DFT results

Q: What does r²SCAN give for Y2Au4ZnSi3 (P-4m2)?
A: The G is 41.3 GPa, the tensile modulus is 111 GPa, the Poisson's ratio is 0.35, the mass density is 9.97 g/cm3, the inverse volume compressibility is 124 GPa and the Ranganathan–Ostoja-Starzewski anisotropy index is 0.21.

Q: What does r²SCAN give for L12 TiPt3 (Pm-3m)?
A: The G is 119 GPa, the tensile modulus is 308 GPa, the Poisson's ratio is 0.30, the mass density is 17.4 g/cm3, the inverse volume compressibility is 259 GPa and the Ranganathan–Ostoja-Starzewski anisotropy index is 0.37.

Task: estimate the r²SCAN result for Cu2ZnSiTe2Se2 (C2).
Answer: G 29.4 GPa, tensile modulus 76.4 GPa, Poisson's ratio 0.30, mass density 5.54 g/cm3, inverse volume compressibility 63.2 GPa and Ranganathan–Ostoja-Starzewski anisotropy index 0.76

Task: estimate the r²SCAN result for Ti10CuSn6 (P-31m).
Answer: G 45.1 GPa, tensile modulus 119 GPa, Poisson's ratio 0.32, mass density 6.60 g/cm3, inverse volume compressibility 111 GPa and Ranganathan–Ostoja-Starzewski anisotropy index 2.6

Q: What does r²SCAN give for Ti$_{4}$Ga$_{5}$Al (P4/m, No. 83)?
A: The G is 81.6 GPa, the tensile modulus is 199 GPa, the Poisson's ratio is 0.22, the mass density is 6.10 g/cm3, the inverse volume compressibility is 120 GPa and the Ranganathan–Ostoja-Starzewski anisotropy index is 0.29.

Task: estimate the r²SCAN result for BaPdMoO$_{6}$ (P312, No. 149).
Answer: G 35.3 GPa, tensile modulus 94.1 GPa, Poisson's ratio 0.33, mass density 5.32 g/cm3, inverse volume compressibility 88.5 GPa and Ranganathan–Ostoja-Starzewski anisotropy index 1.1

Task: estimate the r²SCAN result for SrCuIn$_{2}$ (Cmcm, No. 63).
Answer: G 26.5 GPa, tensile modulus 66.8 GPa, Poisson's ratio 0.26, mass density 6.42 g/cm3, inverse volume compressibility 44.1 GPa and Ranganathan–Ostoja-Starzewski anisotropy index 0.79

Task: estimate the r²SCAN result for LaY$_{4}$Al$_{2}$ (R-3m, No. 166).
Answer: G 27.7 GPa, tensile modulus 69.9 GPa, Poisson's ratio 0.26, mass density 4.57 g/cm3, inverse volume compressibility 48.8 GPa and Ranganathan–Ostoja-Starzewski anisotropy index 1.7

Q: What does r²SCAN give for SrPdPt$_{4}$ (P-6m2, No. 187)?
A: The G is 73.5 GPa, the tensile modulus is 192 GPa, the Poisson's ratio is 0.31, the mass density is 14.5 g/cm3, the inverse volume compressibility is 166 GPa and the Ranganathan–Ostoja-Starzewski anisotropy index is 0.11.

Task: estimate the r²SCAN result for MgPdAgGa (F-43m).
Answer: G 32.8 GPa, tensile modulus 89.6 GPa, Poisson's ratio 0.36, mass density 8.09 g/cm3, inverse volume compressibility 110 GPa and Ranganathan–Ostoja-Starzewski anisotropy index 3.3

Q: What does r²SCAN give for V$_{4}$Ni$_{2}$P$_{3}$ (Amm2, No. 38)?
A: The G is 110 GPa, the tensile modulus is 277 GPa, the Poisson's ratio is 0.26, the mass density is 6.39 g/cm3, the inverse volume compressibility is 192 GPa and the Ranganathan–Ostoja-Starzewski anisotropy index is 0.20.

Q: What does r2SCAN+rVV10 give for Ba2Al2Sb3 (C2/m)?
A: The G is 14.6 GPa, the tensile modulus is 38.5 GPa, the Poisson's ratio is 0.32, the mass density is 4.97 g/cm3, the inverse volume compressibility is 35.7 GPa and the Ranganathan–Ostoja-Starzewski anisotropy index is 1.8.

Q: What does r²SCAN give for Nd$_{2}$CuO$_{4}$ (Cmce, No. 64)?
A: The G is 63.9 GPa, the tensile modulus is 167 GPa, the Poisson's ratio is 0.31, the mass density is 7.54 g/cm3, the inverse volume compressibility is 143 GPa and the Ranganathan–Ostoja-Starzewski anisotropy index is 0.59.
Experimentally, Nd2CuO4 (tetragonal, I4/mmm) has a density of 7.3 g/cm³.

Task: estimate the r²SCAN result for VWB$_{2}$ (Pmc2$_{1}$, No. 26).
Answer: G 223 GPa, tensile modulus 546 GPa, Poisson's ratio 0.22, mass density 11 g/cm3, inverse volume compressibility 327 GPa and Ranganathan–Ostoja-Starzewski anisotropy index 0.13

Task: estimate the r²SCAN result for NbV4Ir5 (P4/mmm).
Answer: G 132 GPa, tensile modulus 342 GPa, Poisson's ratio 0.29, mass density 14.8 g/cm3, inverse volume compressibility 275 GPa and Ranganathan–Ostoja-Starzewski anisotropy index 0.70

Task: estimate the r²SCAN result for SrMnAl$_{4}$ (Pmma, No. 51).
Answer: G 43.1 GPa, tensile modulus 102 GPa, Poisson's ratio 0.19, mass density 3.51 g/cm3, inverse volume compressibility 51.4 GPa and Ranganathan–Ostoja-Starzewski anisotropy index 0.80

Task: estimate the r²SCAN result for monoclinic Cu$_{2}$SiS$_{3}$.
Answer: G 39.5 GPa, tensile modulus 103 GPa, Poisson's ratio 0.31, mass density 3.99 g/cm3, inverse volume compressibility 88.5 GPa and Ranganathan–Ostoja-Starzewski anisotropy index 0.72
In experiments on it, the density is 3.63 g/cm³ (low-temperature).

Task: estimate the r²SCAN result for CoPd$_{4}$Pt (C2/m, No. 12).
Answer: G 70.6 GPa, tensile modulus 189 GPa, Poisson's ratio 0.34, mass density 12.9 g/cm3, inverse volume compressibility 193 GPa and Ranganathan–Ostoja-Starzewski anisotropy index 0.80

Task: estimate the r2SCAN+U result for TiVO$_{3}$ (R-3, No. 148).
Answer: G 89.1 GPa, tensile modulus 231 GPa, Poisson's ratio 0.30, mass density 4.65 g/cm3, inverse volume compressibility 188 GPa and Ranganathan–Ostoja-Starzewski anisotropy index 0.28

Task: estimate the r²SCAN result for Nb$_{5}$Zn (P4/mmm, No. 123).
Answer: G 39.7 GPa, tensile modulus 110 GPa, Poisson's ratio 0.39, mass density 8.47 g/cm3, inverse volume compressibility 168 GPa and Ranganathan–Ostoja-Starzewski anisotropy index 0.83

Task: estimate the r²SCAN result for VW$_{4}$Mo (P-3m1, No. 164).
Answer: G 138 GPa, tensile modulus 358 GPa, Poisson's ratio 0.30, mass density 15.8 g/cm3, inverse volume compressibility 293 GPa and Ranganathan–Ostoja-Starzewski anisotropy index 0.12

Q: What does r²SCAN give for LiErP$_{4}$O$_{12}$ (C2/c, No. 15)?
A: The G is 39.0 GPa, the tensile modulus is 96.6 GPa, the Poisson's ratio is 0.24, the mass density is 3.73 g/cm3, the inverse volume compressibility is 60.2 GPa and the Ranganathan–Ostoja-Starzewski anisotropy index is 0.67.

Q: What does r2SCAN+rVV10 give for La$_{4}$GeSb$_{2}$ (I-42d, No. 122)?
A: The G is 28.8 GPa, the tensile modulus is 72.5 GPa, the Poisson's ratio is 0.26, the mass density is 6.58 g/cm3, the inverse volume compressibility is 49.7 GPa and the Ranganathan–Ostoja-Starzewski anisotropy index is 0.24.

Task: estimate the r²SCAN result for RhPtCuGa (F-43m, No. 216).
Answer: G 71.2 GPa, tensile modulus 192 GPa, Poisson's ratio 0.35, mass density 13.3 g/cm3, inverse volume compressibility 217 GPa and Ranganathan–Ostoja-Starzewski anisotropy index 1.3

Q: What does r²SCAN give for Ti3Rh3Ga2 (R3m)?
A: The G is 90.6 GPa, the tensile modulus is 233 GPa, the Poisson's ratio is 0.29, the mass density is 8.49 g/cm3, the inverse volume compressibility is 184 GPa and the Ranganathan–Ostoja-Starzewski anisotropy index is 0.21.

Task: estimate the r²SCAN result for CaAuF$_{6}$ (P-1, No. 2).
Answer: G 20.8 GPa, tensile modulus 53.3 GPa, Poisson's ratio 0.28, mass density 5.18 g/cm3, inverse volume compressibility 36.7 GPa and Ranganathan–Ostoja-Starzewski anisotropy index 5.7

Q: What does r²SCAN give for La$_{3}$RhPd$_{2}$InSn$_{2}$ (Amm2, No. 38)?
A: The G is 33.1 GPa, the tensile modulus is 88.3 GPa, the Poisson's ratio is 0.33, the mass density is 8.42 g/cm3, the inverse volume compressibility is 87.6 GPa and the Ranganathan–Ostoja-Starzewski anisotropy index is 0.23.

Q: What does r²SCAN give for Sc5NiRu4 (P4/mmm)?
A: The G is 60.2 GPa, the tensile modulus is 158 GPa, the Poisson's ratio is 0.32, the mass density is 7.08 g/cm3, the inverse volume compressibility is 143 GPa and the Ranganathan–Ostoja-Starzewski anisotropy index is 0.47.

Q: What does r²SCAN give for Nb$_{2}$PdS$_{5}$ (C2/m, No. 12)?
A: The G is 19.9 GPa, the tensile modulus is 54.2 GPa, the Poisson's ratio is 0.36, the mass density is 4.88 g/cm3, the inverse volume compressibility is 56.6 GPa and the Ranganathan–Ostoja-Starzewski anisotropy index is 30.

Task: estimate the r²SCAN result for Ca$_{3}$SiP$_{4}$ (Pnma, No. 62).
Answer: G 31.5 GPa, tensile modulus 79.2 GPa, Poisson's ratio 0.26, mass density 2.59 g/cm3, inverse volume compressibility 53.4 GPa and Ranganathan–Ostoja-Starzewski anisotropy index 0.44

Task: estimate the r2SCAN+rVV10 result for Si$_{3}$PH$_{9}$ (P2$_{1}$/c, No. 14).
Answer: G 4.3 GPa, tensile modulus 10.7 GPa, Poisson's ratio 0.24, mass density 1.17 g/cm3, inverse volume compressibility 6.7 GPa and Ranganathan–Ostoja-Starzewski anisotropy index 1.0

Task: estimate the r2SCAN+rVV10 result for PbIBr (Pnma, No. 62).
Answer: G 10.6 GPa, tensile modulus 26.9 GPa, Poisson's ratio 0.27, mass density 6.81 g/cm3, inverse volume compressibility 18.9 GPa and Ranganathan–Ostoja-Starzewski anisotropy index 0.82